- MgZn2-type ScTc2: PBEsol clean-limit London penetration depth 71 nm, superconducting gap variation over the Fermi surface 47 %